Computed values

Formula	Symmetry	Case	Theory	Remark	Formation energy [eV per atom]
VNi2	No. 139	-	MS-PBEl	-	-0.23
Ti2V4MoWGe4	Cm	-	MACE-MPA-0 (machine-learned potential)	-	-0.14
MnGe4S5	No. 79	-	PET-OMat-S (machine-learned potential)	not the ground state	-0.28
Hf3Pt2CoAl3	No. 189	-	LDA	doubtful: it includes the strain energy of another functional's geometry	-0.91
VMo3SSe7	Pm	-	r²SCAN+D3(BJ)	-	-0.79
Ru2As3Bi	No. 6	-	PET-MAD-S 1.6 (machine-learned potential)	-	-0.23
HfTiZr4In4	No. 83	-	PBEsol	-	-0.17
C6H6N2O2Te	No. 2	-	r²SCAN+rVV10	-	-0.12
SrYMg4Co2	No. 38	-	mBEEF	doubtful: it includes the strain energy of another functional's geometry	0.10
LuNi2Si3	I4/mmm	-	r2SCAN	-	-0.70
SrCa4MgSe6	No. 12	-	LDA	doubtful: it includes the strain energy of another functional's geometry	-1.94
ZnIn2PbAs4	No. 121	-	r2SCAN	-	-0.27
Ba2CaB6O12	No. 148	-	WC	doubtful: it includes the strain energy of another functional's geometry	-2.75
Sr4PSbICl	No. 1	-	SG4	doubtful: it includes the strain energy of another functional's geometry	-1.41
Ti3Co4	No. 139	-	r2SCAN	-	-0.24
In6Al2O	No. 225	-	HSE06	doubtful: it includes the strain energy of another functional's geometry	0.00
SnGe2SiSe8	No. 81	-	PBEsol	-	-0.28
Co2PdPtMn8	No. 12	-	MACE-MPA-0 (machine-learned potential)	-	0.00
C6H12AgN2O8	No. 2	-	vdW-DF-cx	doubtful: it includes the strain energy of another functional's geometry	-0.55
Mo3AsP2	No. 155	R32 order with 58% unlike pairs	PET-MAD-S 1.6 (machine-learned potential)	-	-0.55
Ag4SbBi	F-43m	-	TM	-	0.06
BiSbSe2Te	No. 166	-	rev-vdW-DF2	-	-0.24
BaLuP2O8	No. 164	-	vdW-DF-cx	-	-2.72
Mn2CuGa	No. 123	-	r2SCAN	doubtful	-0.13